| Crystal | Space group | System | expt. | Method | Result |
|---|---|---|---|---|---|
| fresnoite (Ba2TiSi2O8) | - | - | density 4.43 g/cm³ (fresnoite) | r²SCAN | ρ 4.41 g cm⁻³; formation energy with respect to competing phases -19 meV atom⁻¹; cohesive energy 6.41 eV per atom |
| rhombohedral SnGe2I6 | R-3 | carriers: holes | - | HSE06 with spin-orbit coupling where it matters, averaged at 300 K | average effective mass of holes with the HSE06 hybrid functional 1.20 m₀ |